Simulation summary

formula; space group; case; functional; remark; result
CuGaI4; P-42c; -; r2SCAN+rVV10; -; "volumetric mass density 5.05 g/cc; formation energy with respect to competing phases -26 meV/atom; energy of cohesion 2.62 eV atom⁻¹"
indium vanadate (InVO4); Cmcm; -; G0W0 with spin-orbit coupling; -; theoretical energy gap 5.51 eV
ZnMnSnO4; P4122; temperature: 300; Boltzmann equation in PET-OMat, on a structure that the potential relaxed and DFT didn't; without scattering by spins; "κ_lat along the b axis at 300 K from the phonon Boltzmann equation with a machine-learned potential 3.95 W/m-K; c-axis κ_lat at 300 K from Boltzmann transport with a machine-learned force field 4.97 W/m-K"
CeOs4B4; P42/n; -; r2SCAN meta-GGA; -; "shear modulus 132 GPa; modulus of elasticity in tension 341 GPa"
PrS6Y3; P2_1/m; temperature: 300; HSE06 hybrid DFT; -; component of the lattice thermal conductivity tensor along c at 300 K (DFT-HSE06, BTE) 3.19 W/m-K
chalcopyrite zinc silicon arsenide; -; -; r2SCAN+rVV10; -; "lowest optical phonon frequency at Γ 79 cm-1; maximum zone-center phonon frequency with LO-TO splitting 412 cm-1"
ErNi2Si2; I4/mmm; -; Meep, on r2SCAN; -; "wire-grid polarizer extinction ratio at 365 nm 23.4 dB; wire-grid transmission for the passed polarisation at 365 nm 66 %"
CsMnSe3Sm; Cmcm; -; HSE06 hybrid DFT; 4f levels left out; theoretical energy gap 2.92 eV
In2O7V2; C2/m; -; Boltzmann equation in r2SCAN+U; -; "proportion of κ_lat due to intermode phonon tunnelling at 300 K (Boltzmann transport, r²SCAN+U) 11.00 %; mean fractional linewidth ⟨Γ/ω⟩ at T = 300 K from the r2SCAN+U phonon Boltzmann equation 3.70 %"
N2O3Ti3; Cmcm; -; r2SCAN+U; -; average volume per atom 11.5 Å³ per atom
MgHfO3; R3c; -; DD-r2SCANH with spin-orbit coupling; -; offset of the lowest direct gap above the band gap computed with DD-r²SCANH 0.00 eV
BaAg; Pnma; -; r2SCAN meta-GGA; -; phonon-limited resistivity along the most conductive direction at 300 K 41.64 micro-ohm cm
CdMg2O3; P-3m1; -; r2SCAN+rVV10; -; formation energy from the elements -2.40 eV atom⁻¹
Al3Cr; I4/mmm; (110) slab; r2SCAN meta-GGA; -; surface energy σ 1.64 J m-2
O8Pb2Ti3; C2/m; -; r2SCAN meta-GGA; -; "shear modulus 38 GPa; modulus of elasticity in tension 97 GPa"
CaIn7; Fm-3m; -; isotropic Eliashberg theory in r2SCAN; -; isotropic Migdal–Eliashberg critical temperature 5.0 K